First-principles data

molybdenum (Mo) (space group Im-3m), ordered Sb-for-Mo substitution (1 per 16 Mo sites), charge-neutral Mo15Sb cell with Pm-3m symmetry by PBEsol → mean lattice parameter ⟨a⟩ (host-cell basis) 3.147 Å